Computed values

r²SCAN run on Co replacing Ni at the coincidence heterointerface of NiAl(110) and the Ta-terminated (0001) face of WC-prototype TaN, one solute atom per 1.51 nm², with TaN strained 1.5% and -0.6% to fit a 13:20 surface-cell match at 16.1° rotation (remark: not checked against measurements; an idealized interface, with no sites tried inside the TaN; the host has moments that may be an artifact; its electronic state is unsure; the conductor would break within itself first) finished: segregation energy at the TaN fracture surface relative to substitutional solute in bulk NiAl (negative if favourable) = 0.76 eV